Computed values

1. ferroelectric orthorhombic HfO$_2$, B$_{Hf}$: r²SCAN with HSE06 band edges (remark: this method missed its lab check) minimum stable charge state -1 e
2. amorphous multicomponent oxide with In, Ga and Zn cations in a mole ratio of 4:2:3, O atom (bonded to 1 In, 1 Ga and 2 Zn at 1.92 to 2.37 Å), undefected host, quenched structure no. 4: HSE06 on r²SCAN geometries (remark: such values missed their lab check; a learned potential made the glass) ¹⁷O quadrupole coupling C_Q (eQV_zz/h) -2.28 MHz